DFT results

rigid-ion Morse (force field) run on Zr₂AlLiO₆ [P4/mmm] finished: volume = 14 Å³ per atom
r²SCAN run on ZrSi₂O₆ [C222], under an applied pressure of 3 GPa finished: volume = 17 Å³ per atom
PET-OMAD-S (machine-learned potential) run on Sc5Y2N7 [C2/m] finished: energy of formation = -2.0 eV per atom
PBE+D3(BJ) run on PtHfSe₄ [C2/m], +2.4% (100) biaxial strain finished: lattice constant a = 13.01 Å, lattice constant b = 3.803 Å, lattice constant c = 6.275 Å, density = 8.212 g/cm³, mean distance to the nearest neighbour = 2.585 Å, shortest distance from Se to its first shell of neighbours = 2.566 Å